Computed values

Compound	Space group	Functional	D(E_F) [per eV per atom]
ScTaNi4Al2	P4/mmm	r2SCAN	0.63